Calculated properties

Q: What does DFT (PBEsol) give for orthorhombic Mn2N in Pbcn (ferromagnetic (100) sheets with alternating magnetization)?
A: The DOS within ~0.4 eV of EF is 1.305 states/eV per atom and the largest on-site spin moment is 0.000 μ_B.
In the lab, Mn2N (ξ-Fe2N type, Pbcn) shows an ordered moment of 1.4 μB (for Mn, 230 K, neutron diffraction).

Q: What does DFT (PBEsol) give for cubic Mg4Hf4Cu3AgAu4 in P-43m (at the lattice parameters of Mg4Hf4Cu3AgZn4) (remark: doubtful)?
A: The DOS within ~0.4 eV of EF is 0.437 states/eV per atom.

Q: What does DFT (PBEsol) give for orthorhombic RhSn2 in Pnma (+5.4% shear, axes [001] and [100])?
A: The DOS within ~0.4 eV of EF is 0.474 states/eV per atom, the strain energy per atom is 7.842 meV atom⁻¹ and the shear stress is 2.287 GPa.

Task: estimate the DFT (r2SCAN) result for monoclinic Ba3HfZr2As6 in C2/m.
Answer: DOS within ~0.4 eV of EF 0.157 states/eV per atom, shear modulus (VRH average) 42.32 GPa, isotropic Young's modulus in the Voigt–Reuss–Hill (VRH) scheme 105.2 GPa, ν_VRH 0.243, longitudinal wave velocity of the polycrystalline aggregate 4.451 km/s and polycrystalline shear wave velocity 2.593 km/s

Q: What does hybrid DFT (HSE06) give for orthorhombic Ca8Pd5AuZn2 in Fmm2 (Fmm2 atomic arrangement with 17% mixed pairs)?
A: The DOS within ~0.4 eV of EF is 0.366 states/eV per atom.

Q: What does DFT (PBEsol) give for tetragonal Ti4Mn3Fe in I4/mmm (under uniaxial strain of +1.6% in the [001] direction, other dimensions fixed)?
A: The DOS within ~0.4 eV of EF is 1.086 states/eV per atom, the strain energy per atom is 3.607 meV atom⁻¹ and the uniaxial stress (+ tensile, − compressive) is 5.671 GPa.

Task: estimate the mBEEF result for orthorhombic PdNi in Cmcm (nonmagnetic calculation).
Answer: DOS within ~0.4 eV of EF 2.056 states/eV per atom

Task: estimate the DFT (r2SCAN) result for orthorhombic Fe5Ge2 in Ibam ((001)-plane biaxial strain: +2%) (remark: doubtful: it relaxed to a cell whose proportions differ from the given one's by over 8%).
Answer: DOS within ~0.4 eV of EF 0.581 states/eV per atom, spin polarisation in the vicinity of the Fermi level -41.39 %, largest on-site spin moment 2.860 μ_B, strain energy per atom 8.469 meV atom⁻¹ and half-trace of the in-plane stress tensor (compression negative) 5.107 GPa

Q: What does vdW-DF2 give for trigonal In3N2Sb in P31m (uniaxially strained by -1% along [0001])?
A: The DOS within ~0.4 eV of EF is 0.226 states/eV per atom.

Task: estimate the hybrid DFT (HSE06) result for VSn3S4Te4 in P3m1.
Answer: DOS within ~0.4 eV of EF 0.244 states/eV per atom, spin polarisation in the vicinity of the Fermi level 13.50 % and largest on-site spin moment 1.957 μ_B

Task: estimate the DFT (PBEsol) result for cubic Pd7Ni in Fm-3m (ferromagnetic (111) sheets with alternating magnetization).
Answer: DOS within ~0.4 eV of EF 1.777 states/eV per atom, largest on-site spin moment 0.857 μ_B and ΔE relative to the ferromagnetic (FM) start 102.7 meV per Ni atom

Q: What does DFT (PBEsol) give for orthorhombic La2Y2PtCu3 in Pmm2 (Pmm2 atomic arrangement with 75% mixed pairs)?
A: The DOS within ~0.4 eV of EF is 0.866 states/eV per atom.